With r2SCAN molecular dynamics, we obtain for the recoil ejection of GaF from the surface of clean amorphous InGaZnO4 after replacing O with 2 F at 3.4 nm⁻² (kick along the outward normal to the group GaF as a whole with ligands that it shared with its neighbours, which has 2 Ga-O, 2 Ga-F and 1 F-Zn bonds to the surface and whose Ga lies 1.52 Å below the highest atom, 1.16 nm² cell at 0 K, one trajectory after a recoil of 14.89 eV, the departing fragment being the kicked atoms with any ligands that hung on them, less any that have broken away) (remark: a learned potential made the glass) a rise of the departing fragment at 9.38 fs of 0.52 Å, a rise of the departing fragment at 20.16 fs of 1.05 Å, a rise of the departing fragment at 32.39 fs of 1.56 Å, a rise of the departing fragment at 45.83 fs of 2.05 Å, a rise of the departing fragment at 61.88 fs of 2.53 Å and a rise of the departing fragment at 83.93 fs of 3.00 Å.

With r2SCAN molecular dynamics, we obtain for the recoil ejection of HfCl from the surface of reconstructed bare monoclinic HfO2(001) with O then replaced by 2 Cl at 2.8 per nm² (single trajectory, E_recoil = 25.31 eV, HfCl with its bridging ligands kicked collectively along the outward normal, 5 Hf–O + 1 Hf–Cl + 1 Cl–Hf bonds to the surface, Hf depth 3.62 Å below the top atom, cell area 1.06 nm², 0 K, leaving fragment = kicked atoms + ligands still attached − any lost) a rise of the departing fragment at 10.66 fs of 0.50 Å, a rise of the departing fragment at 22.89 fs of 1.04 Å, a rise of the departing fragment at 36.2 fs of 1.57 Å, a rise of the departing fragment at 48.23 fs of 2.01 Å, a rise of the departing fragment at 63.84 fs of 2.53 Å and a rise of the departing fragment at 80.13 fs of 3.01 Å.

Calculations on the recoil ejection of CuH from the surface of initially bare Cu(111), then modified (added H: 9.1 per nm²) (kick along the outward normal to the group CuH as a whole with ligands that it shared with its neighbours, which has 9 Cu-Cu, 1 Cu-H and 2 H-Cu bonds to the surface and whose Cu lies 0.93 Å below the highest atom, 0.66 nm² cell at 0 K, one trajectory after a recoil of 5.359 eV, the departing fragment being the kicked atoms with any ligands that hung on them, less any that have broken away) with r2SCAN molecular dynamics yield a rise of the departing fragment at 136.15 fs of 3.51 Å and a rise of the departing fragment at 188.49 fs of 4.00 Å.